Computed values

| crystal | symmetry | theory | calculated band gap [eV] |
|---|---|---|---|
| CdMg₁₄O₁₆Zn | P4/mmm, #123 | r²SCANh | 4.55 |